Compound	Space group	Theory	Result
Cs₂SrPbF₆	Fm-3m, no. 225	r²SCAN	mean Bader charge on cesium atoms 0.92 e; mean Bader charge on strontium atoms 1.69 e; mean Bader charge on lead atoms 1.58 e; mean Bader charge on fluorine atoms -0.85 e
apatite-type Pb₅(AsO₄)₃Cl	-	r²SCAN	mean Bader charge on lead atoms 1.49 e; mean Bader charge on arsenic atoms 2.77 e; mean Bader charge on oxygen atoms -1.25 e; mean Bader charge on chlorine atoms -0.74 e
ScCu₂Zn₉	I4₁/amd, no. 141	r²SCAN	mean Bader charge on scandium atoms 1.57 e; mean Bader charge on copper atoms -0.35 e; mean Bader charge on zinc atoms -0.10 e
CsClO₄	Pnma, no. 62	r²SCAN	mean Bader charge on cesium atoms 0.94 e; mean Bader charge on chlorine atoms 3.32 e; mean Bader charge on oxygen atoms -1.07 e